Calculated properties

Compound	Case	Functional	Remark	Result
amorphous phase of In-Ga-Zn-O with 3:1:1 cation stoichiometry	In atom (bonded to 5 O; to 6 O without the defect; 2.44 Å from the defect) at an O vacancy holding one H (charge +1; as H on metal; the missing O was bonded to 3 In and 1 Ga; nearest metals Ga at 2.0 Å, In at 2.3 Å, In at 2.4 Å, In at 2.5 Å and In at 2.9 Å)	LAK on r2SCAN geometries	such values missed their lab check, which had only other elements; a learned potential made the glass	quadrupole coupling C_Q of ¹¹⁵In 198 MHz
amorphous phase of In-Ga-Zn-O with 4:2:3 cation stoichiometry	In atom (with a share of the trapped electrons; neighbours O at 2.16, 2.18, 2.25 and 2.38 Å; nearest metal Zn at 2.70 Å; 5.1 Å from the defect) at interstitial H (charge -1; as a hydroxyl; nearest metals In at 2.4 Å, In at 2.5 Å, Ga at 2.9 Å, Ga at 2.9 Å and In at 3.1 Å)	r2SCAN meta-GGA	such values missed their lab check, which had only other elements; a learned potential made the glass; it may ionize in a larger cell; metals trap two of the electrons, and in HSE06 such forms are almost never as stable as charge +1; includes a lasting rearrangement of the glass	quadrupole coupling C_Q of ¹¹⁵In -196 MHz; field-gradient asymmetry η 0.24
non-crystalline InGaZnO4	In atom (bonded to 5 O; 3.89 Å from the defect) at an O vacancy holding one H (charge +1; as H on metal; the missing O was bonded to 1 In, 1 Ga and 1 Zn; nearest metals Zn at 1.9 Å, Ga at 2.0 Å, In at 2.2 Å, Ga at 2.6 Å and Ga at 2.9 Å)	HSE06 on r2SCAN geometries	such values missed their lab check, which had only other elements; a learned potential made the glass	quadrupole coupling C_Q of ¹¹⁵In 321 MHz
amorphous In-Zn oxide (In:Zn = 5:1)	In atom (bonded to 6 O; 3.98 Å from the defect) at an O vacancy (charge +2; the missing O was bonded to 4 In; nearest metals In at 2.1 Å, In at 2.2 Å, In at 2.4 Å, In at 2.8 Å and In at 3.6 Å)	r2SCAN meta-GGA	such values missed their lab check, which had only other elements; a learned potential made the glass	quadrupole coupling C_Q of ¹¹⁵In -326 MHz; field-gradient asymmetry η 0.22
amorphous phase of In-Ga-Zn-O with 2:1:1 cation stoichiometry	In atom (neighbours O at 2.06, 2.07, 2.07 and 2.13 Å; nearest metal In at 3.24 Å; 2.23 Å from the defect) at an O vacancy (charge +2; the missing O was bonded to 3 In; nearest metals In at 2.2 Å, In at 2.5 Å, Ga at 2.7 Å, Zn at 2.7 Å and Zn at 2.8 Å)	LAK on r2SCAN geometries	such values missed their lab check, which had only other elements; a learned potential made the glass; includes a lasting rearrangement of the glass	quadrupole coupling C_Q of ¹¹⁵In 221 MHz; field-gradient asymmetry η 0.80
amorphous In2O3	In atom (bonded to 6 O; to 5 O without the defect; 3.59 Å from the defect) at an O vacancy (charge 0; the missing O was bonded to 4 In; nearest metals In at 1.6 Å, In at 1.8 Å, In at 2.2 Å, In at 2.5 Å and In at 3.6 Å)	r2SCAN meta-GGA	such values missed their lab check, which had only other elements; a learned potential made the glass	quadrupole coupling C_Q of ¹¹⁵In 125 MHz; field-gradient asymmetry η 0.50
amorphous In-Ga oxide (In:Ga = 3:1)	In atom (bonded to 6 O at 2.08 to 2.34 Å) (the lower in coupling of 2 such), defect-free, quenched sample 4	HSE06 on r2SCAN geometries	such values missed their lab check, which had only other elements; a learned potential made the glass	quadrupole coupling C_Q of ¹¹⁵In -178 MHz
amorphous phase of In-Ga-Zn-O with 10:1:1 cation stoichiometry	In atom (bonded to 6 O; 3.44 Å from the defect) at an O vacancy holding one H (charge +1; as H on metal; the missing O was bonded to 3 In; nearest metals In at 2.1 Å, In at 2.2 Å, In at 2.3 Å, In at 3.5 Å and In at 3.8 Å)	HSE06 on r2SCAN geometries	such values missed their lab check, which had only other elements; a learned potential made the glass	quadrupole coupling C_Q of ¹¹⁵In -72 MHz
amorphous In-Ga-Zn oxide (In:Ga:Zn = 3:1:2)	In atom (bonded to 5 O; to 4 O without the defect; 2.48 Å from the defect) at interstitial H (charge -1; as a hydroxyl; nearest metals In at 2.4 Å, In at 2.5 Å, Ga at 2.6 Å, Zn at 2.7 Å and Zn at 2.8 Å)	HSE06 on r2SCAN geometries	such values missed their lab check, which had only other elements; a learned potential made the glass; metals trap two of the electrons, and in HSE06 such forms are almost never as stable as charge +1	quadrupole coupling C_Q of ¹¹⁵In 342 MHz
amorphous In-Zn oxide (In:Zn = 1:1)	In atom (bonded to 6 O at 2.14 to 2.44 Å), defect-free, quenched sample 2	LAK on r2SCAN geometries	such values missed their lab check, which had only other elements; a learned potential made the glass; the sign means little, as η is near 1	quadrupole coupling C_Q of ¹¹⁵In -185 MHz